DFT results

crystal  symmetry  system  theory  surface formation energy [J/m2]
Sc-Ir-Sn compound Sc3Ir2Sn  P4/mmm, No. 123  (101)-oriented surface, film thickness 9.0 Å  DFT-PBEsol  1.8